Calculated properties

## Zr_W+V_Se defect complex in free-standing 2H-WSe2 single layer
dielectric-dependent range-separated hybrid r2SCAN results
most stable charge state for E_F at midgap: -1 e
most positive thermodynamically stable charge: 1 e
lowest stable charge state: -2 e

## a-SiO2 with a surface OH coverage of 4.1 per nm², reaction [C2H3O2]* + Hf(MeCp)2Me(OMe) → Me* + [C2H3O2]Hf(MeCp)2(OMe) (Hf(MeCp)2Me(OMe) = methoxo(methyl)bis(methylcyclopentadienyl)hafnium) at a full inhibitor layer of acetic acid (bound by AcOH + OH* → C2H3O2* + H2O; 3.4 per nm²), A = 1.45 nm² per cell
r2SCAN+rVV10 results
remark: not checked against measurements; one patch of a glass that a learned potential made; the separated products may be too high; the slab has a lower form
ΔE_rxn (separated reactants → separated products): -0.68 eV

## 4H-SiC (P63mc), vacancy of Si next to interstitial F, 4H polytype, charge 0, spin 3/2, on the hexagonal site of Si, about Cs symmetry, nucleus: Si with 4 C at 1.84 to 1.89 Å, 1.84 Å from the atom with the most spin, mean of 5 alike
DD-PBE0 on HSE06 geometries results
remark: a state with opposed spins is lower; not HSE06's ground state
Voronoi spin population of the atom: 0.011 electrons

## amorphous oxide of In and Ga in the atomic ratio 2:1, O atom (bonded to 4 In at 2.08 to 2.40 Å), defect-free quenched configuration #2
r2SCAN with semicore states results
remark: such values missed their lab check; a learned potential made the glass
¹⁷O QCC (C_Q): 2.42 MHz

## the gas-phase insertion Al(CH3)2Cl + SiF2 → Al(SiClF2)(CH3)2
PW6B95-D3(BJ)//ωB97X-D3(BJ) results
ΔH_r(T = 298 K): -65.8 kJ/mol

## anatase TiO2, N_{O} defect, charge +2, spin 1/2, about Cs symmetry, nucleus: N with 1 O at 1.37 Å and 3 Ti at 1.97 to 2.69 Å, part of the defect and with the most spin
PBEsol on HSE06 geometries results
remark: this charge is never the stable one
isotropic ¹⁴N hfcc: 16.2 MHz
b(¹⁴N) in A∥ = a + 2b: 33.1 MHz
Voronoi spin population of the atom: 0.642 electrons

## interstitial H in amorphous In-Ga-Zn oxide (In:Ga:Zn = 10:1:1), 177-atom sample no. 5, Fermi level at the conduction band minimum, against ½H2
HISS results
remark: a learned potential made the glass; the activation energy is too high, to judge by measurements
E_f + E_m (lowest formation energy, long-range migration barrier), q = +1: 0.21 eV

## elementary step BHN(C(CH3)(NCH(CH3)2))(CH(CH3)2)* → BH* + iPr-AMD* over Cu(111), iPr-amd: N,N'-diisopropylacetamidinate
RPBE//rev-vdW-DF2 results
remark: not checked against measurements
energy change of the surface reaction, each species adsorbed on its own: 1.11 eV

## F_i in amorphous In2O3, fluoride site at q = -1, F–In bond lengths 2.15 and 2.19 Å, Fermi level at the CBM, referenced to ½F2
r²SCAN results
remark: a learned potential made the glass; not checked against measurements; one site in one model
E^f (q = -1): -2.74 eV

## amorphous mixed oxide of indium, gallium and zinc in the atomic proportions 1:3:2, O atom (of a hydroxyl; neighbours Zn at 2.00 Å (which has 4 O), Zn at 2.06 Å (4 O), In at 2.26 Å (5 O); H at 1.000 Å; 1.0 Å from the defect) at interstitial H (charge +1; as a hydroxyl; nearest metals Zn at 2.5 Å, In at 2.5 Å, Ga at 2.5 Å, Zn at 2.6 Å and In at 2.7 Å), broadening of 1 eV, energy axis shifted so the ZnO peak matches experiment
r2SCAN with a full core hole results
remark: not checked against measurements; a learned potential made the glass
O K-edge absorption cross section at the 1st of 3 peaks: 0.71 Mb
O K-edge XAS intensity at the top of peak 2 of 3 (as a cross section): 0.80 Mb
O K-edge absorption cross section at the 3rd of 3 peaks: 1.41 Mb

## h-BN-like GaN with 8.33% Er substitution on the cation sublattice, layers constrained to be planar, relaxed lattice parameters and positions (zero stress), one Ga44Er4N48 SQS, no configurational averaging
r2SCAN+rVV10 results
remark: not checked against measurements
a-axis length: 3.361 angstrom
c: 4.701 angstrom

## gas-phase reaction e + PtO → Pt⁺ + O + 2e
CCSD(T)//ωB97X-D3(BJ) results
remark: not checked against measurements; a large triples correction; includes a large, rough spin-orbit shift
thermochemical threshold at 0 K: 12.90 eV

## an isolated pair of neutral B and Pb atoms, lowest electronic state found, the interaction energy over the bare nuclei's repulsion
scalar-relativistic r2SCAN results
remark: not checked against measurements
screening function at r = 0.5 Å: 0.0587
screening function at r = 0.6 Å: 0.0405
screening function at r = 0.7 Å: 0.0278

## the fcc Ir(111) / 4 atomic planes of bcc Mo(110) / fcc Ir(111) junction, listed from the bottom up, matched at 15:14:15 surface cells, strained by up to 1.4%, each crystal's close-packed rows turned from the last one's by 11° then 11°, the two leads aligned
RPBE results
remark: the same calculation in r2SCAN missed its lab check; an idealized interface
thermodynamic work of adhesion, Mo/upper Ir interface: 4.39 J/m^2

## c-BP, Mg_{B} defect
HSE results
remark: not checked against measurements
no-phonon line energy for electron trapping by the defect in charge state 0: 1.39 eV
lattice relaxation energy for electron capture by the 0 charge state: 0.15 eV
average phonon energy ⟨ħω⟩ for electron trapping at a defect of charge 0: 78 meV
lower bound on the Huang–Rhys factor S for electron capture in charge state 0: 1.9
classical nonradiative multiphonon (NMP) barrier for electron capture in charge state 0: 2.56 eV
emission maximum assuming radiative electron capture by a center of charge 0: 1.24 eV

## amorphous oxide of In and Zn in the atomic ratio 2:1, O atom (bonded to 3 In and 1 Zn; 3.73 Å from the defect) at interstitial H (charge +1; as a hydroxyl; nearest metals Zn at 2.7 Å, In at 2.7 Å, In at 2.9 Å, Zn at 3.0 Å and In at 3.2 Å)
LAK on r2SCAN geometries results
remark: such values missed their lab check; a learned potential made the glass; the sign means little, as η is near 1
¹⁷O QCC (C_Q): -2.24 MHz